First-principles data

Within PET-OMat-S (machine-learned potential), monoclinic TaSi4GeC4 (space group Cm) is found to have a formation enthalpy of 0.12 eV per atom.
Within rev-vdW-DF2, orthorhombic LaYMn2Ru2P4 (space group C222) (remark: doubtful: it includes the strain energy of another functional's geometry) is found to have a formation enthalpy of -0.97 eV per atom.
orthorhombic TaMo3CN (space group Imm2) was studied in HSE06 hybrid DFT (remark: doubtful: it includes the strain energy of another functional's geometry), where its formation enthalpy equals -0.33 eV per atom.
Within GGA-PBEsol, Cd5ZnSSe5 (space group R3) is found to have a formation enthalpy of -0.60 eV per atom.
tetragonal Ti6Au4InPb (space group I4/mmm) was studied in GGA-PBEsol, where its formation enthalpy equals -0.29 eV per atom.
Pb4GeSn3 (space group Cmm2) was studied in r2SCAN meta-GGA, where its formation enthalpy equals 0.14 eV per atom.
Within PET-OMat-S (machine-learned potential), LaGd2In3 (space group P4/mmm) (remark: doubtful: it relaxed to a cell whose proportions differ from the given one's by over 8%) is found to have a formation enthalpy of -0.52 eV per atom.
Within GGA-PBEsol, BaLaCl5 (space group C2/c) is found to have a formation enthalpy of -2.56 eV per atom.
Within HSE06 hybrid DFT, tetragonal Ti2HfNbRu4 (space group P4/mmm) is found to have a formation enthalpy of -0.82 eV per atom.
Within r2SCAN+D3(BJ), Rb2HfI6 (space group R-3) is found to have a formation enthalpy of -1.65 eV per atom.
Within HSE06 hybrid DFT, cubic Zr6Sn2O (space group Fm-3m) is found to have a formation enthalpy of -0.87 eV per atom.
Within GGA-PBEsol, tetragonal YNiSiN (space group P4/nmm) is found to have a formation enthalpy of -1.25 eV per atom.
tetragonal Hf2Mn (space group I4/mmm) was studied in GGA-PBEsol, where its formation enthalpy equals -0.05 eV per atom.
Within HSE06 hybrid DFT, orthorhombic HfNi5 (space group Cmmm) is found to have a formation enthalpy of -0.19 eV per atom.
Within GGA-PBEsol, orthorhombic GaSbNAs (space group Pmn2_1) is found to have a formation enthalpy of 0.20 eV per atom.
Within HSE06 hybrid DFT, tetragonal Sr2ZnSe2F2 (space group P-4m2) is found to have a formation enthalpy of -2.61 eV per atom.
Within vdW-DF3-opt1, trigonal HfNbMo2N4 (space group P3m1) (remark: doubtful: it includes the strain energy of another functional's geometry) is found to have a formation enthalpy of -1.02 eV per atom.
Within DFT-LDA, tetragonal CaAgMgSi2 (space group I-4m2) is found to have a formation enthalpy of -0.41 eV per atom.
Within HSE06 hybrid DFT, trigonal RbHgGaF6 (space group P312) is found to have a formation enthalpy of -2.43 eV per atom.
Within rVV10, trigonal Hf2TiSe4Te2 (space group P3m1) is found to have a formation enthalpy of -1.05 eV per atom.
Within r2SCAN meta-GGA, orthorhombic CaSnTi2O6 (space group Amm2) is found to have a formation enthalpy of -3.00 eV per atom.
Within MACE-MPA-0 (machine-learned potential), rhombohedral CdLa2SiO6 (space group R-3) is found to have a formation enthalpy of -2.89 eV per atom.
Within DFT-LDA, rhombohedral Ca2BiSbO6 (space group R-3) is found to have a formation enthalpy of -2.38 eV per atom.
Within DFT-LDA, Heusler HfPd2Al (remark: doubtful: it includes the strain energy of another functional's geometry) is found to have a formation enthalpy of -0.86 eV per atom.